Calculated properties

r2SCAN+rVV10 gives a dimolybdenum boride (101)/body-centered cubic tungsten(100) junction, coincidence cell 3 a work of separation of 6.60 J/m², a shortest distance across of 2.27 Å and a contact potential of -0.423 eV.

r2SCAN+rVV10 predicts that P-3m1 CaMg2Sb2(10-11) on R-3c Al2O3(0001), fit 2 has a work of separation of 1.53 J/m², a shortest distance across of 2.07 Å and an interface dipole of 0.260 eV.

r2SCAN+rVV10 predicts that a V₃B₄(001)/terbium(101̄0) junction has a work of separation of 3.45 J/m², a shortest distance across of 2.71 Å and a contact potential of 0.719 eV.

r2SCAN+rVV10 predicts that an YPd₃(111)/CaSnF₆(011̄2) junction (remark: this method failed a lab check: work of separation) has a work of separation of 0.701 J/m².

r2SCAN+rVV10 predicts that Fm-3m Ag(111) on Pnma PtGe(001), fit 2 has a work of separation of 1.80 J/m², a shortest distance across of 2.47 Å and a contact potential of -0.256 eV.

r2SCAN+rVV10 predicts that an yttrium hexaboride (110)/InGa₃N₄(010) [wurtzite (11-20)] junction (remark: this method failed a lab check: work of separation) has a work of separation of 2.45 J/m².

r2SCAN+rVV10 gives Im-3m V(110) on Im-3m Fe(110) a work of separation of 6.06 J/m², a shortest distance across of 2.52 Å and a contact potential of 0.228 eV.

r2SCAN+rVV10 predicts that I-42d CuInSe2(101) on I41/amd ZrSiO4(100) has a work of separation of 0.367 J/m², a shortest distance across of 2.24 Å and an interface dipole of 0.248 eV.

r2SCAN+rVV10 gives an ErAuSn(100)/lead sulfide (100) junction a work of separation of 0.786 J/m², a shortest distance across of 2.61 Å and an interface dipole of 0.483 eV.

r2SCAN+rVV10 gives a copper disulfide (100)/YbHg(100) junction a work of separation of 4.39 J/m², a shortest distance across of 2.60 Å and a contact potential of 2.03 eV.

r2SCAN+rVV10 gives C2/c Y2SiO5(20-1) on C2/c Y2GeO5(20-1) a work of separation of 2.44 J/m², a shortest distance across of 2.19 Å and an interface dipole of -0.247 eV.

r2SCAN+rVV10 gives a tantalum nitride (101̄0) (P6̄m2)/monoclinic zirconia(110) junction (remark: this method failed a lab check: work of separation) a work of separation of 1.21 J/m².

r2SCAN+rVV10 gives a film of palladium(111) on ditungsten carbide (101) a work of separation of 4.16 J/m², a work of adhesion (at most twice the metal's surface energy) of 3.78 J/m², a contact angle of 0 degrees and a spacing of 1.91 Å.

r2SCAN+rVV10 gives Fm-3m Ni(100) on Pnma TiSi(110) a work of separation of 4.39 J/m², a shortest distance across of 2.22 Å and a contact potential of 0.931 eV.

r2SCAN+rVV10 predicts that a MnGa(001)/aluminum phosphide (100) junction (remark: this method failed a lab check: work of separation) has a work of separation of 2.56 J/m².

r2SCAN+rVV10 predicts that a copper aluminum ditelluride (110)/copper indium diselenide (110) junction has a work of separation of 1.09 J/m², a shortest distance across of 2.38 Å and an interface dipole of -0.0502 eV.

r2SCAN+rVV10 gives a silver(111)/rhenium(0001) junction a work of separation of 3.27 J/m², a shortest distance across of 2.91 Å and a contact potential of -0.355 eV.

r2SCAN+rVV10 predicts that P6/mmm BaAg5(0001) on Fm-3m CoSi2(111) has a work of separation of 2.12 J/m², a shortest distance across of 2.42 Å and a contact potential of -1.01 eV.

r2SCAN+rVV10 predicts that a gold(110)/Cu₂HgSiS₄(010) junction (remark: this method failed a lab check: work of separation) has a work of separation of 0.909 J/m².

r2SCAN+rVV10 gives a Ba₃P₄(010)/InGaN₂(100) [wurtzite (11-20)] junction, coincidence cell 2 a work of separation of 0.981 J/m², a shortest distance across of 2.55 Å and an interface dipole of -1.08 eV.

r2SCAN+rVV10 gives a calcium oxide (100)/AlGa₃N₄(010) [wurtzite (11-20)] junction a work of separation of 0.911 J/m², a shortest distance across of 1.83 Å and an interface dipole of -2.11 eV.

r2SCAN+rVV10 gives a gallium arsenide (110)/potassium lanthanum sulfide (101̄4) junction a work of separation of 0.439 J/m², a shortest distance across of 2.38 Å and an interface dipole of 1.38 eV.

r2SCAN+rVV10 predicts that a hexagonal zinc sulfide (101̄0) [4H polytype]/cubic germanium telluride (111) junction has a work of separation of 0.453 J/m², a shortest distance across of 2.42 Å and an interface dipole of 0.721 eV.

r2SCAN+rVV10 gives an aluminum(111)/strontium metavanadate (001) junction (remark: this method failed a lab check: work of separation) a work of separation of 1.18 J/m².